1. CoTa2S6 (Pm): r2SCAN+rVV10 E<sub>form</sub> -0.93 eV/atom
2. CuGeSbS<sub>4</sub> (R3c): optB86b-vdW E<sub>form</sub> -0.28 eV/atom
3. Y<sub>9</sub>Sb<sub>7</sub>O<sub>24</sub> (R3m): r2SCANh E<sub>form</sub> -2.83 eV/atom
4. ScNi<sub>4</sub>Si<sub>3</sub> (Pmmn): r²SCAN E<sub>form</sub> -0.71 eV/atom
5. VZnC (P3m1): r²SCAN E<sub>form</sub> -0.08 eV/atom
6. MgNiGe3As4 (P3m1): r2SCAN+rVV10 E<sub>form</sub> -0.13 eV/atom
7. Sr<sub>2</sub>AgF<sub>7</sub> (C2/c): r²SCAN E<sub>form</sub> -3.01 eV/atom
8. YNiB (Cmce), no spin: r²SCAN E<sub>form</sub> -0.47 eV/atom